Computed values

(SiO2)0.758(Y2O3)0.242 glass / r2SCAN with HSE06's shift (remark: a learned potential made the glass) / calculated Tauc gap: 6.445 eV / refractive index at a wavelength of 633 nm: 1.687
(SiO2)0.517(GeO2)0.36(Al2O3)0.124 glass / r2SCAN with HSE06's shift (remark: a learned potential made the glass) / calculated Tauc gap: 5.474 eV / refractive index at a wavelength of 633 nm: 1.529
Ge28Sb19Te26Se27 glass (at.%) / r2SCAN with HSE06's shift (remark: a learned potential made the glass; this method failed a lab check: Tauc gap, between like materials) / calculated Tauc gap: 0.741 eV
Si0.85Sr0.15O0.54N0.88 glass / r2SCAN with HSE06's shift (remark: a learned potential made the glass) / calculated Tauc gap: 4.855 eV / refractive index at a wavelength of 633 nm: 1.862